[HSE06 on r2SCAN geometries] SiC (P6_3mc), interstitial Li at the core of the basal 30° Shockley partial dislocation with Si core atoms, 4H polytype, Burgers vector 1/3⟨1-100⟩, line along ⟨11-20⟩, glide plane (0001), core structure: glide set, with its core atoms paired along the line, one defect per 12.3 Å of line (remark: not checked against measurements): most stable charge state (at the core, Fermi level at mid-gap) = 1 e, most stable charge state (in the bulk, Fermi level at mid-gap) = 1 e
[HSE06 on r2SCAN geometries] Si (Fd-3m), 90° Shockley partial dislocation with an Zn interstitial, Burgers vector 1/6⟨112⟩, line along ⟨110⟩, glide plane (111), core structure: glide set, with the single-period reconstruction, one defect per 15.4 Å of line (remark: not checked against measurements): most stable charge state (at the core, Fermi level at mid-gap) = 0.00 e, most stable charge state (in the bulk, Fermi level at mid-gap) = 1 e, transition level above the bulk valence band (+2/+1, at the core) = 0.15 eV, transition level above the bulk valence band (+1/0, at the core) = 0.49 eV, transition level above the bulk valence band (+2/+1, in the bulk) = 0.34 eV, transition level above the bulk valence band (+1/0, in the bulk) = 0.74 eV
[HSE06 on r2SCAN geometries] GaAs (F-43m), Si on As's site at the perfect screw dislocation, Burgers vector 1/2⟨110⟩, line along ⟨110⟩, core structure: glide set, reconstructed with a double period, one defect per 16.0 Å of line (remark: not checked against measurements): most stable charge state (at the core, Fermi level at mid-gap) = -1 e, most stable charge state (in the bulk, Fermi level at mid-gap) = -1 e, transition level above the bulk valence band (+1/-1, at the core) = 0.46 eV
[HSE06 on r2SCAN geometries] ZnS (F-43m), Cu on Zn's site at the perfect screw dislocation, Burgers vector 1/2⟨110⟩, line along ⟨110⟩, core structure: shuffle set, in the middle of a six-membered ring, one defect per 15.2 Å of line (remark: not checked against measurements): most stable charge state (at the core, Fermi level at mid-gap) = -1 e, most stable charge state (in the bulk, Fermi level at mid-gap) = -1 e, transition level above the bulk valence band (0/-1, at the core) = 1.38 eV, transition level above the bulk valence band (0/-1, in the bulk) = 1.05 eV
[DD-PBE0 on r2SCAN geometries] In_i in amorphous La2O3, EF = Eg/2 above the VBM (remark: not checked against measurements; a learned potential made the glass; this method may prefer other sites): most stable charge state = 1 e
[DD-PBE0 on r2SCAN geometries] Ni_i in amorphous TiO2, EF = Eg/2 above the VBM (remark: not checked against measurements; a learned potential made the glass): most stable charge state = 2 e
[DD-PBE0 on r2SCAN geometries] Ta_i in amorphous InGaZnO4, EF = Eg/2 above the VBM (remark: not checked against measurements; a learned potential made the glass; the cell was lower at charge +4, which isn't counted): most stable charge state = 5 e
[HSE06 on r2SCAN geometries] AlN (P6_3mc), Na substituting for Al at a mixed (a+c) threading dislocation, 1/3⟨11-23⟩(1-100) slip system, dislocation line along [0001], lowest-energy core configuration found, 1 defect per 10.0 Å of dislocation length (remark: not checked against measurements): most stable charge state (at the core, Fermi level at mid-gap) = -2 e, most stable charge state (in the bulk, Fermi level at mid-gap) = -2 e, transition level above the bulk valence band (0/-2, at the core) = 2.55 eV, transition level above the bulk valence band (+1/-1, in the bulk) = 1.16 eV, transition level above the bulk valence band (-1/-2, in the bulk) = 1.83 eV
[r2SCAN+rVV10 on r2SCAN geometries] Y_i in amorphous Zr2Al2O7, EF = Eg/2 above the VBM (remark: not checked against measurements; a learned potential made the glass): most stable charge state = 3 e
[r2SCAN] Ni_i in amorphous Ga2O3, EF = Eg/2 above the VBM (remark: not checked against measurements; a learned potential made the glass): most stable charge state = 2 e
[HSE06 on r2SCAN geometries] GaP (F-43m), Si on Ga's site at the P core of the perfect 60° dislocation, Burgers vector 1/2⟨110⟩, line along ⟨110⟩, glide plane (111), core structure: glide set, with a 5/7 ring and a single period, one defect per 15.4 Å of line (remark: not checked against measurements): most stable charge state (at the core, Fermi level at mid-gap) = 1 e, most stable charge state (in the bulk, Fermi level at mid-gap) = 1 e
[HSE06 on r2SCAN geometries] Nb_i in amorphous InGaZnO4, EF = Eg/2 above the VBM (remark: not checked against measurements; a learned potential made the glass; the cell was lower at charge +4, which isn't counted): most stable charge state = 5 e